Calculated properties

Ga2ScN3 (P63mc), neutral Ga vacancy (site 1 of 2), 48-atom cell, from the pure elements
functional: SevenNet-0 (machine-learned potential)
defect formation enthalpy ΔH_f: 6.2 eV

C15 NbCo2 (Fd-3m), neutral Co vacancy, 24-atom cell, Nb-rich
functional: SevenNet-0 (machine-learned potential)
defect formation enthalpy ΔH_f: 1.0 eV

ScFeGe (P31m), neutral Ge vacancy (next to 3 Fe and 6 Sc), 27-atom cell, from the pure elements
functional: PET-OMat-S (machine-learned potential)
defect formation enthalpy ΔH_f: 3.1 eV

AlGaInN3 (Imm2), neutral In vacancy defect, 30-atom cell, from the pure elements
functional: MACE-MPA-0+D3(BJ) (machine-learned potential)
defect formation enthalpy ΔH_f: 5.6 eV

AlGaLi2Te4 (I-4), neutral antisite Li on the Ga sublattice, 32-atom cell, from the pure elements
functional: PET-OMat-S (machine-learned potential)
defect formation enthalpy ΔH_f: 1.1 eV

ordered Cd0.5Hg0.5Te (P-4m2), neutral interstitial Hg, 32-atom cell, from the pure elements
functional: PBEsol
remark: doubtful
defect formation enthalpy ΔH_f: 1.2 eV

BiSb3Se6 (Cm), neutral interstitial Sb, 30-atom cell, from the pure elements
functional: LDA
remark: doubtful: it includes the strain energy of another functional's geometry
defect formation enthalpy ΔH_f: 1.8 eV

SnGeSi10 (Cm), neutral Ge interstitial, 36-atom cell, from the pure elements
functional: r2SCAN
remark: doubtful: it includes the strain energy of another functional's geometry
defect formation enthalpy ΔH_f: 4.0 eV

ScB7N8 (Cm), neutral N vacancy defect (site 4 of 8), 48-atom cell, from the pure elements
functional: rev-vdW-DF2
defect formation enthalpy ΔH_f: 6.0 eV

BN, neutral B vacancy in a sheet, under +1.6% of biaxial strain in its plane, 32-atom cell, N-rich
functional: optB88-vdW
remark: doubtful: it includes the strain energy of another functional's geometry
defect formation enthalpy ΔH_f: 7.1 eV

CoC2N2S2 (C2/m), neutral antisite C on the Co sublattice, 28-atom cell, from the pure elements
functional: rev-vdW-DF2
remark: doubtful
defect formation enthalpy ΔH_f: 4.7 eV

Li2Rb2SeS (P2_1/m), neutral Se vacancy defect, 24-atom cell, from the pure elements
functional: PBE+D3
remark: doubtful: it includes the strain energy of another functional's geometry
defect formation enthalpy ΔH_f: 4.8 eV